DFT results

Compound & Space group & Theory & Result \\
\hline
In2 Nb1 Sn3 Th3 & Cmcm, no. 63 & DFT (r2SCAN) & density ρ 9.48 g/cm^3; atomization energy per atom 4.77 eV atom⁻¹; total DOS at the Fermi energy 0.377 per eV per atom \\
Fe1 H1 O5 Sc2 & P$\bar{3}$m1, no. 164 & r2SCAN+rVV10 & density ρ 3.93 g/cm^3; decomposition energy ΔE$_d$ (compound minus competing phases) 57 meV atom⁻¹; atomization energy per atom 6.11 eV atom⁻¹ \\
B1 Ni2 Zn1 & Amm2, no. 38 & DFT (r2SCAN) & density ρ 8.16 g/cm^3; decomposition energy ΔE$_d$ (compound minus competing phases) 94 meV atom⁻¹; atomization energy per atom 4.43 eV atom⁻¹; total DOS at the Fermi energy 0.44 per eV per atom \\
Ba2 P4 Sn1 & I$\bar{4}$2d, no. 122 & DFT (r2SCAN) & density ρ 4.19 g/cm^3; decomposition energy ΔE$_d$ (compound minus competing phases) 61 meV atom⁻¹; atomization energy per atom 3.79 eV atom⁻¹ \\